r2SCAN+rVV10 predicts that rock salt GaN with Ca on 16.7% of the cation sites and Sn on 16.7% of the cation sites (stress-free, one quasi-random Ga32Ca8Sn8N48 cell) has a volume per cation of 22.81 Å³.
r2SCAN+rVV10 predicts that Sc:Hf₀.₇₅Zr₀.₂₅O₂ in the non-polar Pbcn phase, with Sc on 6.25% of cation sites and compensating V_O on 1.56% of O sites (no applied stress, one SQS realization with cell contents Hf₂₃Zr₇Sc₂O₆₃) has a volume per cation of 36.34 Å³.
r2SCAN+rVV10 predicts that ZnO:Na,Ga (16.7 and 16.7 cat%, respectively), layered hexagonal structure with the layers fixed flat (no applied stress, one SQS realization with cell contents Zn₃₂Na₈Ga₈O₄₈) has a volume per cation of 22.88 Å³ and a c/a ratio of 1.263.
r2SCAN+rVV10 gives polar orthorhombic (Pca21) HfO2 with La on 6.25% of the cation sites and compensating vacancies on 1.56% of the O sites (clamped to the polar phase's (111) plane at +2% biaxial strain, in its own lowest orientation, one quasi-random Hf30La2O63 cell) a volume per cation of 34.55 Å³ and a σin-plane, mean (+ tensile, − compressive) of 6.4 GPa.
r2SCAN+rVV10 predicts that polar orthorhombic (Pca21) ZrO2 with Ge on 3.12% of the cation sites and Ce on 3.12% of the cation sites (stress-free, one quasi-random Zr30GeCeO64 cell, uniform polarization reversal with oxygen crossing the cation planes, through Pbcm) has a transition-state cell volume normalised by the number of cation sites of 33.10 Å³ and a calculated Eg (at the transition state) of 2.40 eV.
r2SCAN+rVV10 gives La- and Nb-codoped o-ZrO₂ (Pca2₁), La at 6.25% and Nb at 6.25% of the cation sublattice ((001) film, +2% biaxial strain, one Zr₂₈La₂Nb₂O₆₄ SQS, lowest-barrier unconstrained switching path found, 32 f.u.) a transition-state cell volume normalised by the number of cation sites of 35.79 Å³ and a calculated Eg (at the transition state) of 3.81 eV.
r2SCAN+rVV10 gives Al- and P-codoped o-Hf₀.₅Zr₀.₅O₂ (Pca2₁), Al at 3.12% and P at 3.12% of the cation sublattice (no applied stress, one SQS realization with cell contents Hf₁₅Zr₁₅AlPO₆₄) a volume per cation of 33.59 Å³ and a ⟨δ_polar⟩ of the anions from fluorite sites of 0.242 Å.
r2SCAN+rVV10 predicts that wurtzite ZnO with 8.33% of the anions replaced by Se (zero stress, Zn₄₈O₄₄Se₄ supercell, lowest-energy unconstrained polarization switching path found for 48 formula units) has a transition-state cell volume normalised by the number of cation sites of 25.23 Å³, a c/a (TS) of 1.610 and a calculated Eg (at the transition state) of 1.14 eV.
r2SCAN+rVV10 gives polar orthorhombic (Pca21) HfO2 with Y on 12.5% of the cation sites and compensating vacancies on 3.12% of the O sites, with the dopants filling adjacent cation planes in turn, normal to the polar phase's c axis (stress-free, Hf28Y4O62 cell, uniform polarization reversal with the polar and spacer layers swapping roles) (remark: a more distorted form of the stress-free polar phase is lower) a transition-state cell volume normalised by the number of cation sites of 33.93 Å³ and a calculated Eg (at the transition state) of 4.22 eV.
r2SCAN+rVV10 gives Cr-doped layered hexagonal GaN (25% of cation sites, layers held flat) (no applied stress, one SQS realization with cell contents Ga₃₆Cr₁₂N₄₈) (remark: an electronic state is unsure) a volume per cation of 21.81 Å³, a c/a ratio of 1.322 and a total spin moment of the supercell, FM-initialized of 36 μB.
r2SCAN+rVV10 gives polar Pca2₁ HfO₂ containing Y on 6.25% of cation sites together with compensating O-site vacancies on 1.56% of O sites ((001)-oriented film at -1% epitaxial strain, biaxial, one Hf₃₀Y₂O₆₃ special quasirandom structure, uniform switching in which polar layers become spacers and vice versa) a transition-state cell volume normalised by the number of cation sites of 33.00 Å³ and a calculated Eg (at the transition state) of 4.25 eV.
r2SCAN+rVV10 gives Ba- and Ta-codoped o-HfO₂ (Pca2₁), Ba at 3.12% and Ta at 6.25% of the cation sublattice (zero pressure, single Hf₂₉Ta₂BaO₆₄ SQS realization, uniform (no nucleation or domain walls) switching via Pbcm with through-plane O displacement past the cations) a transition-state cell volume normalised by the number of cation sites of 32.87 Å³ and a calculated Eg (at the transition state) of 3.98 eV.